r2SCAN on r2SCAN+rVV10 geometries predicts that reacted SiMe2(NMe2)2 (split into C4H12NSi (on Ga and O) and C2H6N (on Ga)) on bare (010) face of beta-Ga2O3 (coverage 0.73 per nm²) (remark: the surface is metastable, as it has a lower form; other products may be lower) has an adsorbate-induced vacuum level shift relative to the adsorbate-free surface of -1.44 eV.
r2SCAN on r2SCAN+rVV10 geometries gives reacted SiH2(NEt2)2 (split into C8H21N2Si (on N and Si) and H (on Si)) on bare (0001) face of beta-Si3N4 (coverage 0.67 per nm²) (remark: the surface is metastable, as it has a lower form; other products may be lower) an adsorbate-induced vacuum level shift relative to the adsorbate-free surface of -1.51 eV.
r2SCAN on r2SCAN+rVV10 geometries gives the adsorbed product of the step O-Ru(C5H5)* + H2O + H2O → O-Ru(OH)* + CpH + H2O (earlier: RuCp2 binds at O-H and loses Cp as CpH) on (101) surface of α-cristobalite SiO2 with a single-silanol density of 4.9 nm⁻² (coverage 0.61 per nm²) (remark: the product may have lower forms) an adsorbate-induced vacuum level shift relative to the adsorbate-free surface of -0.05 eV.
r2SCAN on r2SCAN+rVV10 geometries predicts that adsorbed atomic S on dimerized (100) surface of Si0.5Ge0.5 with (2×1) periodicity and one hydrogen atom adsorbed on each dimer atom (coverage 0.82 per nm²) (remark: one random arrangement of the alloy; a bond of the surface opens) has an adsorbate-induced vacuum level shift relative to the adsorbate-free surface of 0.19 eV.
r2SCAN on r2SCAN+rVV10 geometries predicts that reacted SiMe3Cl (split into C3H10OSi (with OH from the slab, with no bond to the surface) and Cl (on Ga)) on GaN(10-10), with one OH on each top Ga and one H on each top N (coverage 1.01 per nm²) (remark: other products may be lower) has an adsorbate-induced vacuum level shift relative to the adsorbate-free surface of 0.06 eV.
r2SCAN on r2SCAN+rVV10 geometries gives intact adsorbed Pt(MeCp)Me3 on F-terminated amorphous Al2O3 (7.2 F nm⁻²) (coverage 0.90 per nm²) (remark: one small patch, and a learned potential made the glass; the surface is metastable, as it has a lower form) an adsorbate-induced vacuum level shift relative to the adsorbate-free surface of -0.97 eV.
r2SCAN on r2SCAN+rVV10 geometries gives reacted HCl (split into Cl (on Si) and H (on C)) on unterminated 4H-SiC(11-20) surface (coverage 0.93 per nm²) (remark: other products may be lower) an adsorbate-induced vacuum level shift relative to the adsorbate-free surface of 0.10 eV.
r2SCAN on r2SCAN+rVV10 geometries predicts that reacted N2O (split into N2 (with no bond to the surface) and O (on Si)) on hydrogen-passivated Si(110) surface with one H per outermost Si atom (coverage 0.80 per nm²) (remark: other products may be lower) has an adsorbate-induced vacuum level shift relative to the adsorbate-free surface of 0.10 eV.